Computed values

Compound & Symmetry & Theory & Magnetic moment [μB/atom] \\
\hline
Th$_{3}$P$_{4}$ & I$\bar{4}$3d & DFT (r2SCAN) & 0.00 \\